First-principles data

Compound & Space group & Theory & Formation energy [eV per atom] \\
\hline
TiNi5 & P63/mmc & GGA-PBEsol & -0.20 \\
SmSnO & P4/nmm & GGA-PBEsol & -2.05 \\